Simulation summary

## Be2Zn3Al5As5Te5 in P2221, (510) surface
r²SCAN results
surface energy per unit area: 0.58 J m⁻²

## Hf3Ti3C2N3 in P21/m, (131) surface
r²SCAN results
surface energy per unit area: 1.84 J m⁻²

## (10$\bar{1}$4)-oriented HfZnO$_{3}$ surface in R3c, No. 161
r²SCAN results
remark: may be polar
surface energy per unit area: 1.80 J m⁻²

## (001)-oriented MgSe surface in Cmcm, No. 63
r²SCAN results
surface energy per unit area: 0.35 J m⁻²

## (111)-oriented ScBiNa$_{2}$Te$_{4}$ surface in P2/m, No. 10
r2SCAN+rVV10 results
surface energy per unit area: 0.36 J m⁻²

## BiMg2VO6 in Cmcm, (130) surface
r²SCAN results
surface energy per unit area: 0.74 J m⁻²

## (11$\bar{2}$0)-oriented RuHf$_{2}$ surface in P$\bar{3}$m1, No. 164
PBEsol results
surface energy per unit area: 1.91 J m⁻²

## (021)-oriented HfAlF$_{7}$ surface in Pnma, No. 62
r²SCAN results
remark: perhaps lowered by a distortion
surface energy per unit area: 0.75 J m⁻²

## (100)-oriented HfMgAc$_{2}$S$_{6}$ surface in P2$_{1}$/c, No. 14
r2SCAN+rVV10 results
surface energy per unit area: 0.91 J m⁻²

## (10$\bar{1}$3)-oriented ZrCr$_{4}$N$_{5}$ surface in P6$_{3}$/mmc, No. 194
r²SCAN results
surface energy per unit area: 2.50 J m⁻²

## (120)-oriented NiCo$_{2}$W$_{2}$TaB$_{3}$ surface in Pnma, No. 62, spin polarisation off
r²SCAN results
surface energy per unit area: 3.55 J m⁻²

## (102)-oriented Ga$_{2}$Ti$_{5}$ surface in P2$_{1}$/m, No. 11
PBEsol results
surface energy per unit area: 2.09 J m⁻²

## Ga2SiO4 in Pna21, (110) surface
r²SCAN results
surface energy per unit area: 0.59 J m⁻²

## Ca5Mg4V6O24 in C2, (13-1) surface
r²SCAN results
surface energy per unit area: 0.85 J m⁻²

## (010)-oriented GeTe surface in Pca2$_{1}$, No. 29
r2SCAN+D4 results
remark: perhaps lowered by a distortion
surface energy per unit area: 0.35 J m⁻²

## (102)-oriented La$_{3}$CBi surface in Pnma, No. 62
r²SCAN results
surface energy per unit area: 0.76 J m⁻²

## (110)-oriented AgBi$_{2}$TaO$_{10}$Te$_{2}$ surface in P$\bar{1}$, No. 2
r²SCAN results
surface energy per unit area: 0.30 J m⁻²

## (10$\bar{2}$)-oriented Al$_{4}$InN$_{5}$ surface in P2$_{1}$, No. 4
r²SCAN results
surface energy per unit area: 2.24 J m⁻²

## (12$\bar{1}$)-oriented Sr$_{16}$Ge$_{3}$As$_{2}$Te$_{7}$ surface in P1, No. 1
r2SCAN+rVV10 results
remark: may be polar
surface energy per unit area: 0.70 J m⁻²

## (11$\bar{2}$2)-oriented Bi$_{3}$La$_{5}$ surface in P6$_{3}$/mcm, No. 193
r2SCAN+rVV10 results
surface energy per unit area: 0.90 J m⁻²

## (001)-oriented Pd$_{3}$Rb$_{2}$S$_{4}$ surface in Fmmm, No. 69
r²SCAN results
surface energy per unit area: 0.09 J m⁻²

## (107)-oriented Pd$_{3}$Lu$_{4}$ surface in I4/mmm, No. 139
r²SCAN results
surface energy per unit area: 1.17 J m⁻²

## Cu2CdSiSe4 in Pmn21, (110) surface
r²SCAN results
surface energy per unit area: 0.25 J m⁻²

## Si9O4N7 in P21, (001) surface
r²SCAN results
surface energy per unit area: 2.01 J m⁻²

## (100)-oriented In$_{2}$AgZr$_{5}$ surface in Cmmm, No. 65
r²SCAN results
surface energy per unit area: 1.53 J m⁻²

## (010)-oriented MoS$_{3}$ surface in Ama2, No. 40
r2SCAN+rVV10 results
remark: perhaps lowered by a distortion
surface energy per unit area: 0.15 J m⁻²

## (0001)-oriented BaRb$_{2}$O$_{2}$ surface in P$\bar{3}$m1, No. 164
r2SCAN+rVV10 results
surface energy per unit area: 0.10 J m⁻²

## La3S2F2 in R-3m, (0001) surface
r²SCAN results
surface energy per unit area: 0.52 J m⁻²

## (111)-oriented CrB-type YSi surface
r²SCAN results
surface energy per unit area: 1.16 J m⁻²

## Na2C2O4 in P21/c, (11-1) surface
r2SCAN+rVV10 results
surface energy per unit area: 0.39 J m⁻²

## (110)-oriented UZnO$_{4}$ surface in P2/c, No. 13
r²SCAN results
surface energy per unit area: 0.61 J m⁻²

## (010)-oriented TiZnN$_{2}$ surface in Cc, No. 9
r2SCAN+rVV10 results
surface energy per unit area: 1.81 J m⁻²